Q: What does LDA give for Ga₂AgHf (space group P4/mmm) (keeping the NbAgGa₂ lattice) (remark: doubtful)?
A: The mean Fermi speed is 7.154 10⁵ m/s.

Q: What does r2SCAN+rVV10 give for 1T-silicon ditelluride (+1.2% (0001) biaxial strain)?
A: The V/N is 28.4 Å³ per atom.